The reaction Mo(cht)(CO)3 → C10H7MoO3* + H* (by C-H scission; Mo(cht)(CO)3 = tricarbonyl(cycloheptatriene)molybdenum) at a full inhibitor layer of acetylacetone (enol) (bound by Hacac → C5H7O2* + ½ H2; 2.7 per nm²) on clean W(110) (slab cell with a surface area of 1.48 nm²) was studied in optB88-vdW//r2SCAN+rVV10 (remark: not checked against measurements; a product has no bond to the surface, and might desorb), where its adsorbed-product state energy with respect to the isolated reactants equals -0.29 eV.
Within ωB97M-V//r2SCAN+rVV10, the reaction O-H* + Si(nPr)Cl3 → O-Si(nPr)Cl2* + HCl (first ligand exchange) on hydroxylated monoclinic HfO2(-111) with 2.3 terminal and 2.3 bridging OH/nm² (lateral cell area of 1.31 nm²) (remark: not checked against measurements) is found to have an overall reaction energy, from separated reactants to separated products of -1.13 eV, an E_rxn at the most stable site found (separated products vs. separated reactants) of -1.23 eV, a reaction energy to the adsorbed product state, referenced to the separated reactants, before desorption of -1.75 eV and a product desorption energy of 0.62 eV.
The etch step NF3(g) → F (on 1 Ru) + NF2 (on 1 Ru) (NF3 breaking its N-F bond) on clean Ru(10-10) (A = 0.92 nm² per surface cell) was studied in rev-vdW-DF2//r2SCAN+rVV10 (remark: not checked against measurements; its electronic state is in doubt; r2SCAN+rVV10's magnetism here may be an artefact), where its energy change from the separated reactants to the product equals -3.10 eV.
Within rev-vdW-DF2, the reaction CH3CH2C* → CH3CHC* + H* on Si-terminated ZrSi2(021) (axes c < a < b) (remark: not checked against measurements) is found to have a ΔE_rxn (species adsorbed separately) of 0.10 eV.
Within RPBE//rev-vdW-DF2, the reaction CO* → C* + O* on Mo(321) (remark: not checked against measurements) is found to have a ΔE_rxn (species adsorbed separately) of -1.21 eV.
the dissociation step *CH3C → *CH3 + *C on the (211) facet of Rh was studied in RPBE//rev-vdW-DF2 (remark: not checked against measurements), where its ΔE_rxn (species adsorbed separately) equals 0.25 eV.
the surface step RuH2(PF3)4(ads) → RuH(PF3)4(ads) + H(ads) on CsCl-structured RuSi(110) with mixed Ru/Si termination was studied in rev-vdW-DF2 (remark: this method puts whole depositions too far uphill), where its ΔE_rxn (species adsorbed separately) equals -0.16 eV.
Within r2SCAN+rVV10//rev-vdW-DF2, the loss of one H atom from adsorbed CH3NCH2 to the Al/Co-terminated CoAl(110) surface, leaving CH2NCH2* and H* (remark: not checked against measurements; the slab's lower magnetic state isn't used) is found to have a ΔE_rxn (species adsorbed separately) of 0.00 eV.
dissociation of adsorbed CH2NH2 into CHNH2* and H* on Si-terminated TaSi2(10-12) was studied in RPBE//rev-vdW-DF2 (remark: not checked against measurements; the surface itself rearranges), where its ΔE_rxn (species adsorbed separately) equals 0.54 eV.
Within HSE06-D3(BJ)//r2SCAN+rVV10, the reaction Sb (adatom) + As (top layer) → Sb (top layer) + As (adatom) (an adatom's exchange into the top layer) on clean Si(001)-2×1, with its top layer of As (2.36 nm² cell) (remark: not checked against measurements) is found to have a reaction energy to the product, at the best site found of 0.35 eV.
Within r2SCAN+rVV10//rev-vdW-DF2, C2H6* → 2 CH3* on Si-terminated NiSi2(111) (remark: not checked against measurements) is found to have a ΔE_rxn (species adsorbed separately) of -1.31 eV.
Within ωB97M-V//r2SCAN+rVV10, the reaction Mo(cht)(CO)2* + H2 → MoH(CO)2(cht·H)* on a-Si3N4 with 4.3 NH2 and 4.3 NH groups per nm² after chemisorption of Mo(cht)(CO)3 as Mo(cht)(CO)2* with loss of CO (slab cell with a surface area of 1.16 nm²) (remark: not checked against measurements; its edge-sharing tetrahedra may be unusually reactive; one patch of a glass that a learned potential made; the slab has a lower form) is found to have an adsorbed-product state energy with respect to the isolated reactants of 0.23 eV.
Within RPBE//r2SCAN+rVV10, the reaction Cl* + H* → HCl(g) (recombinative desorption; both atoms leave one Si atom) with both atoms from the first of two neighbouring top atoms that aren't dimerised (SiH-Cl and SiH-H) on otherwise H-covered Si(001)-2×1 under −3.0% in-plane strain (lateral cell area of 2.22 nm²) (remark: not checked against measurements) is found to have a reaction energy with products at infinite separation of 1.69 eV, a ΔE_rxn (adsorbed products, before desorption) of 1.67 eV and a product desorption energy of 0.03 eV.
The reaction Cl* + H* → HCl(g) (recombinative desorption) at the two atoms of one dimer (Ge-Cl and Ge-H) on otherwise Cl-covered Ge(001)-2×1 (2.56 nm² cell) was studied in HSE06-D3(BJ)//r2SCAN+rVV10 (remark: not checked against measurements), where its reaction energy with products at infinite separation equals 1.92 eV, its ΔE_rxn (adsorbed products, before desorption) equals 1.41 eV and its product desorption energy equals 0.51 eV.
The reaction Ru(tmm)(CO)3 → Ru(tmm)(CO)2* + CO (Ru(tmm)(CO)3 = tricarbonyl(trimethylenemethane)ruthenium) on native oxide of molybdenum, modeled as amorphous MoO3 with 4.1 OH per nm² (slab cell with a surface area of 1.46 nm²) was studied in rev-vdW-DF2//r2SCAN+rVV10 (remark: not checked against measurements; may be too low, as electrons probably enter the slab's coarsely sampled conduction band; one patch of a glass that a learned potential made), where its adsorbed-product state energy with respect to the isolated reactants equals 0.81 eV, its energy of the separated products relative to the separated reactants equals 0.94 eV, its reaction energy including product desorption, relative to the separated reactants, with the surface annealed equals 0.84 eV and its by-product desorption energy equals 0.14 eV.
Within ωB97M-V//r2SCAN+rVV10, the etch step (*O)3SiF + CF3(g) → (*O)2SiF• + *OCF3 (CF3• breaking the Si-O back bond, from the O side) on α-cristobalite SiO2(101) with an F coverage of 4.9 nm⁻² (A = 1.63 nm² per surface cell) (remark: not checked against measurements; other bonds change too) is found to have an energy change from the separated reactants to the product of 0.59 eV.